First-principles data

r²SCAN predicts that NaRh2GeAs (I4mm) has a colour CIELAB (L*) of 76, a colour CIELAB (a*) of -2, a colour CIELAB (b*) of 3 and a colour CIELAB (C*) of 4.

r²SCAN predicts that CaSn2Ge (P4/mmm) has a colour CIELAB (L*) of 93, a colour CIELAB (a*) of -1, a colour CIELAB (b*) of 1 and a colour CIELAB (C*) of 1.

r²SCAN gives SrCuGa (P-62m) a colour CIELAB (L*) of 80, a colour CIELAB (a*) of 4, a colour CIELAB (b*) of 5 and a colour CIELAB (C*) of 6.

r²SCAN gives Y2RuIrAl (Imm2) a colour CIELAB (L*) of 74, a colour CIELAB (a*) of 5, a colour CIELAB (b*) of 0.00 and a colour CIELAB (C*) of 5.

r²SCAN predicts that Hf2Mo3Si (P63/mmc) has a colour CIELAB (L*) of 80, a colour CIELAB (a*) of 2, a colour CIELAB (b*) of -1 and a colour CIELAB (C*) of 2.

r²SCAN gives Mo2Zn9Ga3 (P-3m1) a colour CIELAB (L*) of 70, a colour CIELAB (a*) of 1, a colour CIELAB (b*) of -9 and a colour CIELAB (C*) of 9.

r²SCAN predicts that Ir (iridium) (R-3m) has a colour CIELAB (L*) of 88, a colour CIELAB (a*) of 1, a colour CIELAB (b*) of -1 and a colour CIELAB (C*) of 1.

r²SCAN gives YNi4Rh (Cmmm) a colour CIELAB (L*) of 83, a colour CIELAB (a*) of 0.00, a colour CIELAB (b*) of 2 and a colour CIELAB (C*) of 2.

r2SCAN+rVV10 gives La3GaN (Pm-3m) a colour CIELAB (L*) of 78, a colour CIELAB (a*) of 6, a colour CIELAB (b*) of 1 and a colour CIELAB (C*) of 6.

r2SCAN+rVV10 gives Sn2AsSe (R-3m) a colour CIELAB (L*) of 88, a colour CIELAB (a*) of -3, a colour CIELAB (b*) of 5 and a colour CIELAB (C*) of 6.

r2SCAN+rVV10 predicts that KNpS3 (Pm-3m) has a colour CIELAB (L*) of 56, a colour CIELAB (a*) of 5, a colour CIELAB (b*) of -4 and a colour CIELAB (C*) of 6.

r²SCAN gives H-phase Ti2CS a colour CIELAB (L*) of 73, a colour CIELAB (a*) of 2, a colour CIELAB (b*) of 12 and a colour CIELAB (C*) of 12.

r2SCAN+rVV10 gives LaIn2Bi2 (Cmcm) a colour CIELAB (L*) of 86, a colour CIELAB (a*) of 0.00, a colour CIELAB (b*) of 2 and a colour CIELAB (C*) of 2.

r2SCAN+rVV10 gives LaYPTe (R3m) a colour CIELAB (L*) of 59, a colour CIELAB (a*) of 5, a colour CIELAB (b*) of -3 and a colour CIELAB (C*) of 6.

r2SCAN+rVV10 predicts that La2BiSb4 (P-4m2) has a colour CIELAB (L*) of 72, a colour CIELAB (a*) of 4, a colour CIELAB (b*) of -5 and a colour CIELAB (C*) of 6.

r²SCAN gives BaMg3Pb2 (C2/m) a colour CIELAB (L*) of 80, a colour CIELAB (a*) of 0.00, a colour CIELAB (b*) of -1 and a colour CIELAB (C*) of 1.

r²SCAN gives Y4Pt3Cu (Pm) a colour CIELAB (L*) of 72, a colour CIELAB (a*) of 4, a colour CIELAB (b*) of -1 and a colour CIELAB (C*) of 4.

r²SCAN gives Sr4Ag2N (I4/mmm) a colour CIELAB (L*) of 65, a colour CIELAB (a*) of 6, a colour CIELAB (b*) of 0.00 and a colour CIELAB (C*) of 6.

r²SCAN gives Y3Cu2Ag (P4/mmm) a colour CIELAB (L*) of 70, a colour CIELAB (a*) of 4, a colour CIELAB (b*) of 8 and a colour CIELAB (C*) of 9.

r²SCAN gives VS (vanadium monosulfide) (P-6m2) a colour CIELAB (L*) of 76, a colour CIELAB (a*) of 2, a colour CIELAB (b*) of -5 and a colour CIELAB (C*) of 5.

r²SCAN predicts that Ti2CoRh (P4/mmm) has a colour CIELAB (L*) of 75, a colour CIELAB (a*) of 0.00, a colour CIELAB (b*) of -4 and a colour CIELAB (C*) of 4.

r²SCAN gives LaCu2Al5 (Immm) a colour CIELAB (L*) of 83, a colour CIELAB (a*) of -2, a colour CIELAB (b*) of 0.00 and a colour CIELAB (C*) of 2.

r²SCAN gives La2PtO4 (I4/mmm) a colour CIELAB (L*) of 49, a colour CIELAB (a*) of -1, a colour CIELAB (b*) of -2 and a colour CIELAB (C*) of 3.

r²SCAN gives La2AgSn2 (P4/mbm) a colour CIELAB (L*) of 74, a colour CIELAB (a*) of 1, a colour CIELAB (b*) of 2 and a colour CIELAB (C*) of 3.